Calculated properties

## lead zinc tin sulfide (Pb₃Zn₂Sn₃S₈) [Cm, #8], on the lattice of Pb3Cd2Sn3S8
r2SCAN results
theoretical bandgap: 0.78 eV

## Ba₃SiAlSn₂ [Imm2, #44]
HISS+SOC results
D(E) averaged from about 0.2 eV below to about 0.2 eV above EF: 0.463 states/eV per atom

## TaMo3Se7Te [P3m1]
LAK results
remark: doubtful: it includes the strain energy of another functional's geometry
formation energy from the elements: -0.62 eV/atom

## La₄CoPdSn₈ intermetallic [Cm, #8]
PBEsol results
formation energy from the elements: -0.73 eV/atom

## gold nickel sulfide (AuNiS₂) [C2/c, #15]
HSE06 results
theoretical bandgap: 0.00 eV

## zirconium titanium platinum selenide (Zr₂TiPtSe₈) [P2/m, #10]
r2SCAN+D3(BJ) results
cell volume per atom: 23.6 Å³/atom

## TaTi₃ intermetallic [I4/mmm, #139]
r2SCAN results
bulk modulus K: 133 GPa

## Mg₈TiSi₃O₁₆ [Pm, #6]
r2SCAN results
theoretical Eg^dir: 5.255 eV